crystal; case; functional; remark; energy of the transition state relative to the gas-phase reactant [eV]
the reaction Ru(C2H5)Cp(CO)2* → RuCp(CO)2* + C2H5* on Ru(10-15) precovered with 8.9 O per nm²; 1.69 nm² cell; RPBE//rev-vdW-DF2; "the layer has a lower arrangement that the search missed; the program warned about an electronic state; the layer rearranges into a higher form than its reference, and a lower one may exist; the search may have missed a lower arrangement of the layer"; 1.15
the reaction HCOOH* → HCO* + OH* on Mo(110) precovered with 2.9 (CH3)3CN per nm²; 1.75 nm² cell; RPBE//rev-vdW-DF2; any barrier to entering the layer is left out; 0.50